DFT results

Cu7LiO4 (space group C2/m, No. 12)
functional: DFT (PBEsol)
E_f: -0.56 eV/atom

Ag3Ni2Co (space group Cm, No. 8)
functional: vdW-DF-C09
remark: doubtful: it includes the strain energy of another functional's geometry
E_f: 0.43 eV/atom

CdPb2I6 (space group P3m1, No. 156)
functional: rev-vdW-DF2
E_f: -0.89 eV/atom

Ta3VC4 (space group P21/m)
functional: DFT (PBEsol)
E_f: -0.61 eV/atom

ordered Sn0.25Ge0.75O (space group Pm, No. 6)
functional: DFT (r2SCAN)
remark: doubtful: it includes the strain energy of another functional's geometry
E_f: -1.23 eV/atom

ordered WS0.75Se1.25 (space group P3m1, No. 156), P3m1 order with 15% unlike pairs
functional: RPBE
remark: doubtful: it includes the strain energy of another functional's geometry
E_f: -0.52 eV/atom

MgGe2ZnO4 (space group P3m1, No. 156)
functional: DFT (PBEsol)
E_f: -1.36 eV/atom

ordered Sc0.6In0.4N (space group Immm, No. 71)
functional: MACE-MPA-0 (machine-learned potential)
E_f: -1.04 eV/atom

WZrN (space group Cm, No. 8)
functional: PET-MAD-S 1.6 (machine-learned potential)
E_f: -0.82 eV/atom

Mn3CaTe4 (space group P-3m1, No. 164)
functional: PET-OMat-S (machine-learned potential)
remark: not the ground state
E_f: -0.47 eV/atom

Ga3Cr2Er (space group Cmcm, No. 63)
functional: DFT (PBE)
E_f: -0.10 eV/atom

YLa5O9 (space group P3m1, No. 156)
functional: MACE-MPA-0 (machine-learned potential)
E_f: -3.59 eV/atom

ZnPbSeTe (space group R3m, No. 160)
functional: DFT (PBE)
E_f: -0.40 eV/atom

Nb2TaZr2N5 (space group R3m, No. 160)
functional: WC
E_f: -1.69 eV/atom

CdCoTe2 (space group P-4m2)
functional: DFT (PBE)
E_f: -0.10 eV/atom

Zn2Ge (space group Fm-3m)
functional: revTPSS
E_f: 0.12 eV/atom

Mg2PbSbBr3 (space group P4/mmm)
functional: DFT (PBE)
E_f: -0.90 eV/atom

Hf3GeO8 (space group C2/m, No. 12)
functional: DFT (PBEsol)
E_f: -3.07 eV/atom

Cr2Sb2Ga2O9 (space group Pbam, No. 55)
functional: PBE+U
E_f: -2.14 eV/atom

SrBaTi2O6 (space group Amm2)
functional: MACE-MPA-0 (machine-learned potential)
E_f: -3.26 eV/atom

Ge2SbGaTe5 (space group P3m1, No. 156)
functional: DFT (LDA)
E_f: -0.12 eV/atom

YSc2InN4 (space group R-3m)
functional: DFT (r2SCAN)
remark: doubtful: it includes the strain energy of another functional's geometry
E_f: -1.55 eV/atom

ReSnS3Se (space group P3m1, No. 156)
functional: rev-vdW-DF2
E_f: -0.17 eV/atom

Al2AgCo (space group P4/mmm, No. 123)
functional: DFT (r2SCAN)
E_f: -0.31 eV/atom

GeSi5C6 (space group P3m1)
functional: DFT (r2SCAN)
E_f: -0.24 eV/atom

InSc2BN4 (space group P2/m, No. 10)
functional: PET-OMat-S (machine-learned potential)
E_f: -0.87 eV/atom

Sn2TaSe3Te3 (space group P3m1)
functional: optB88-vdW
E_f: -0.26 eV/atom

GeS (germanium(II) sulfide) (space group Fm-3m, No. 225)
functional: MACE-MPA-0 (machine-learned potential)
remark: doubtful: it includes the strain energy of another functional's geometry
E_f: -0.20 eV/atom
lab value: GeS (Pnma): formation enthalpy -69 kJ/mol, or -0.358 eV/atom (298 K)

Sn4NbSc (space group I422, No. 97)
functional: DFT (PBEsol)
E_f: -0.22 eV/atom

InSc2Y2N5 (space group R3m, No. 160)
functional: RPBE
remark: doubtful: it includes the strain energy of another functional's geometry
E_f: -1.37 eV/atom

Li2SbBiO6 (space group R3, No. 146)
functional: DFT (PBEsol)
E_f: -1.48 eV/atom

PdPt3GeSi3 (space group Pm, No. 6)
functional: revTPSS
remark: doubtful: it includes the strain energy of another functional's geometry
E_f: -0.63 eV/atom